Computed values

crystal	case	method	remark	result
reaction H2* → 2 H* on Al/Ni-terminated NiAl(110) precovered with 7.5 Al(CH3) per nm²	surface cell area 0.94 nm²	RPBE//rev-vdW-DF2	not checked against measurements	reaction energy (each species adsorbed separately) 0.06 eV
surface reaction CH2C(O)CHC(CH)O(ads) + O(ads) → CH2C(O)CHC(C)O(ads) + OH(ads) on Ru(0001)	-	rev-vdW-DF2	not checked against measurements	reaction energy (each species adsorbed separately) 0.53 eV
dissociation of adsorbed CHNH into adsorbed CNH and H on the Ni/Si-terminated NiSi(111) surface	-	RPBE//rev-vdW-DF2	not checked against measurements	reaction energy (each species adsorbed separately) 0.36 eV
reaction Si(CH3)2(N(C(CH3)(NCH3))(CH3))* → Si(CH3)(N(C(CH3)(NCH3))(CH3))* + CH3* on Cu(111)	-	rev-vdW-DF2	not checked against measurements	reaction energy (each species adsorbed separately) 0.96 eV
loss of one H atom from adsorbed CH3CH(CH3)NCH to the surface, forming CH3C(CH3)NCH* and H*, on Si-terminated CoSi2(111)	-	RPBE//rev-vdW-DF2	not checked against measurements	reaction energy (each species adsorbed separately) 0.35 eV
clean TiN(100) surface	reaction [C6H6N]* + WCl5 → Cl* + [C6H6N]WCl4 at a full inhibitor layer of aniline (bound by aniline → C6H6N* + ½ H2; 4.5 per nm²), 1.78 nm² supercell	r2SCAN+rVV10	not checked against measurements; in the adsorbed product the ligand only bridges to the surface	reaction energy (from the separated reactants to the adsorbed products) -1.84 eV
the reaction MoO2Cl2* + BH2* → MoO2Cl* + BH2Cl* on Mo(111)	-	optB88-vdW//rev-vdW-DF2	this method puts whole depositions too far uphill	reaction energy (each species adsorbed separately) 0.37 eV
otherwise hydrogen-covered (000-1) face of 4H-SiC with bilayer steps	reaction C2H2(g) → C2H2* (addition to dangling bonds; one C atom bonds to each site) at an atom of a step's edge and the lower terrace's nearest (bare Si and bare C), 2.62 nm² surface cell	HSE06-D3(BJ)//r2SCAN+rVV10	not checked against measurements	reaction energy (from the separated reactants to the product) -5.11 eV
amorphous Si2N2O network	reaction Si-O + H2O → Si-OH + H-O of one molecule with one Si-O bond, for a single site chosen for its low-energy product, bond length 1.67 Å, the Si under attack bound to 2 O and 2 N and the departing O to 2 Si at 89° to that bond	PBE0-D3(BJ) on r2SCAN+rVV10 geometries	the same calculation in r2SCAN+rVV10 missed its lab check on reaction energies; a learned potential made the glass; other bonds change too	reaction energy (from the free gas and the empty glass, negative if favourable) -0.92 eV
the reaction SiH2OC(CH3)(CHC(CH3)(O))* → acac* + SiH2* on Co(0001)	acac: acetylacetonate	RPBE//rev-vdW-DF2	not checked against measurements	reaction energy (each species adsorbed separately) 0.20 eV
the reaction CHCHCHCHC* + O* → CHCCHCHC* + OH* on Ni(111)	-	optB88-vdW//rev-vdW-DF2	not checked against measurements	reaction energy (each species adsorbed separately) -0.05 eV
loss of one H atom from adsorbed HCO to the surface, forming CO* and H*, on Si-terminated TaSi2(10-12)	-	optB88-vdW//rev-vdW-DF2	not checked against measurements	reaction energy (each species adsorbed separately) -0.13 eV
reaction BC* → B* + C* on Al/Sc-terminated Al3Sc(111)	-	optB88-vdW//rev-vdW-DF2	not checked against measurements; the surface itself rearranges; an adsorbed atom has sunk below the surface	reaction energy (each species adsorbed separately) 0.26 eV
amorphous SiO2 with 4.1 OH/nm²	reaction Mo(cht)(CO)3 → Mo(cht)(CO)2* + CO (Mo(cht)(CO)3 = tricarbonyl(cycloheptatriene)molybdenum) at a full inhibitor layer of bis(dimethylamino)dimethylsilane (bound by SiMe2(NMe2)2 + H* → SiC4H12N* + C2H7N; 2.1 per nm²), less one molecule per cell,, 1.45 nm² supercell	rev-vdW-DF2//r2SCAN+rVV10	not checked against measurements; one patch of a glass that a learned potential made; the reference layer relaxed to a lower form; the slab has a lower form	reaction energy (from the separated reactants to the adsorbed products) 1.04 eV
dissociation step CHC(ad) → CH(ad) + C(ad) on C49-TiSi2(021) with silicon termination (unit cell with a < c < b)	-	RPBE//rev-vdW-DF2	not checked against measurements	reaction energy (each species adsorbed separately) -0.62 eV
SiH2Cl(ads) → SiH2(ads) + Cl(ads) on the Ir(111) surface	-	r2SCAN+rVV10//rev-vdW-DF2	not checked against measurements	reaction energy (each species adsorbed separately) -0.36 eV
amorphous HfO2 with 6.7 OH/nm²	reaction O-H* + benzaldehyde → O-(benzaldehyde·H)*, 1.19 nm² supercell	ωB97M-V//r2SCAN+rVV10	not checked against measurements; one patch of a glass that a learned potential made	reaction energy (from the separated reactants to the adsorbed products) -0.85 eV
SiI2CH3_ads → SiICH3_ads + I_ads on silicon-terminated tetragonal WSi2(112)	-	optB88-vdW//rev-vdW-DF2	not checked against measurements	reaction energy (each species adsorbed separately) -0.40 eV
CH2N* → HCN* + H* step on the Si-terminated RhSi(011) slab (MnP prototype, axes b < a < c)	-	optB88-vdW//rev-vdW-DF2	not checked against measurements	reaction energy (each species adsorbed separately) 0.35 eV
SiI2CH2CHCH2* ⟶ SiICH2CHCH2* + I* at the Ni-terminated (100) facet of δ-phase Ni2Si (lattice constants b < a < c)	-	rev-vdW-DF2	not checked against measurements	reaction energy (each species adsorbed separately) -0.32 eV
fragmentation Ta(NH3)F3(a) → TaF3(a) + NH3(a) on (10-11)-oriented ε-TaN with nitrogen termination	-	RPBE//rev-vdW-DF2	this method puts whole depositions too far uphill	reaction energy (each species adsorbed separately) -0.64 eV
reaction cod* → cyclo[CH2CH2CHCHCH2CHCHCH]* + H* on Al-terminated θ-CuAl2(001)	cod: 1,5-cyclooctadiene	optB88-vdW//rev-vdW-DF2	not checked against measurements	reaction energy (each species adsorbed separately) 0.10 eV
H-covered Ge(110)	reaction H* + H* → H2(g) (recombinative desorption) at two top atoms that surface each other across a trough (Ge-H and Sn-H), 1.36 nm² cell	RPBE//r2SCAN+rVV10	not checked against measurements	reaction energy (to the separated products) 0.75 eV; reaction energy (to the adsorbed products, before desorption) 0.78 eV; desorption energy of the gaseous product -0.03 eV
hydrogen-passivated silicon (110) surface outside the reaction site	reaction CH3* + H* → CH4(g) (recombinative desorption) at two bonded surface atoms (Si-CH3 and Si-H), 1.25 nm² surface cell	HSE06-D3(BJ)//r2SCAN+rVV10 with a CCSD(T) cluster correction	not checked against measurements	reaction energy (to the separated products) 1.95 eV; reaction energy (to the adsorbed products, before desorption) 1.79 eV; desorption energy of the gaseous product 0.16 eV